According to PBE0-D3(BJ), the gas-phase reaction HfCp2(NMe2)2 → HfCp2H(NMe2) + MeN=CH2 (remark: not checked against measurements) has a one-step activation enthalpy at 298 K of 212.1 kJ mol⁻¹ and a one-step activation entropy at 298 K and 1 bar of -7 J/(mol K). At the r2SCAN level, an extra Na atom in hydrogenated amorphous silicon nitride (SiN:H) with 20% H (charge +1, mean over cells) (remark: the glass is a bond-switching model) shows a Bader charge of Na at the transition state of migration of 0.87 e, a net spin moment at the migration saddle point of 0 μB, a nearest-neighbour distance of Na at the migration saddle point of 2.04 Å and a strain energy of the amorphous host at the migration saddle point of 0.79 eV.